orthorhombic Cu2BeSiS4 (Pnma, no. 62), phosphorus-for-sulfur substitution by the study of a defect (r²SCAN+rVV10, against HSE06's band edges, with one trapped carrier's self-interaction removed) -> defect's formation energy in mid-gap, under the growth that favours it 0.50 eV
monoclinic AsPSe3 (P21/c, no. 14), hydrogen at an interstitial site by the study of a defect (r²SCAN+rVV10, against HSE06's band edges) -> defect's formation energy in mid-gap, under the growth that favours it 1.09 eV
monoclinic Ba2SiSe4 (P21/m, no. 11), potassium-for-barium substitution by the study of a defect (r²SCAN+rVV10, against HSE06's band edges, with one trapped carrier's self-interaction removed) -> defect's formation energy in mid-gap, under the growth that favours it -0.60 eV
MgHgO2 (R-3m), interstitial H by the study of a defect (r²SCAN+rVV10, against HSE06's band edges) -> defect's formation energy in mid-gap, under the growth that favours it 0.89 eV
vacancy-ordered double perovskite Cs2HfCl6, sulfur-for-chlorine substitution by the study of a defect (r²SCAN+rVV10, against HSE06's band edges) -> defect's formation energy in mid-gap, under the growth that favours it 1.35 eV
monoclinic NbVO5 (P21/c, no. 14), hydrogen at an interstitial site by the study of a defect (r²SCAN+rVV10, against HSE06's band edges, with one trapped carrier's self-interaction removed) -> defect's formation energy in mid-gap, under the growth that favours it -0.82 eV
tetragonal Pb2InI5 (I4/mcm, no. 140), hydrogen at an interstitial site by the study of a defect (r²SCAN+rVV10, against HSE06's band edges) -> defect's formation energy in mid-gap, under the growth that favours it 1.54 eV, formation energy of interstitial H⁺ at the valence-band top, from H2 gas 0.33 eV
monoclinic CuTa3O8 (C2/c, no. 15), nitrogen-for-oxygen substitution by the study of a defect (r²SCAN, against HSE06's band edges, with one trapped carrier's self-interaction removed) -> defect's formation energy in mid-gap, under the growth that favours it 2.54 eV
CdRh2S4 (Fd-3m), interstitial H by the study of a defect (r²SCAN, against HSE06's band edges) -> defect's formation energy in mid-gap, under the growth that favours it 1.63 eV
monoclinic CsAlS2 (C2/c, no. 15), phosphorus-for-sulfur substitution by the study of a defect (r²SCAN, against HSE06's band edges) -> defect's formation energy in mid-gap, under the growth that favours it 1.01 eV
antifluorite Li2Te (Fm-3m, no. 225), hydrogen at an interstitial site by the study of a defect (r²SCAN, against HSE06's band edges, with one trapped carrier's self-interaction removed) -> defect's formation energy in mid-gap, under the growth that favours it 2.33 eV
rhombohedral Li2HfI6 (R-3, no. 148), tellurium-for-iodine substitution by the study of a defect (r²SCAN+rVV10, against HSE06's band edges) -> defect's formation energy in mid-gap, under the growth that favours it 1.38 eV, peak energy of the emission 1.08 eV, defect's classical barrier to capture 0.43 eV
rhombohedral NaAlS2 (R-3m, no. 166), hydrogen at an interstitial site by the study of a defect (r²SCAN, against HSE06's band edges) -> defect's formation energy in mid-gap, under the growth that favours it 1.88 eV
Cs3Sb2Cl9 (R3m), S on Cl's site by the study of a defect (r²SCAN+rVV10, against HSE06's band edges, with one trapped carrier's self-interaction removed) -> defect's formation energy in mid-gap, under the growth that favours it 0.19 eV
rhombohedral Ca3Mg2Sb2Te2 (R-3m, no. 166), hydrogen at an interstitial site by the study of a defect (r²SCAN, against HSE06's band edges) -> defect's formation energy in mid-gap, under the growth that favours it 1.89 eV, formation energy of interstitial H⁺ at the valence-band top 1.25 eV
wurtzite CuI, tellurium-for-iodine substitution by the study of a defect (r²SCAN+rVV10, against HSE06's band edges) -> defect's formation energy in mid-gap, under the growth that favours it -0.06 eV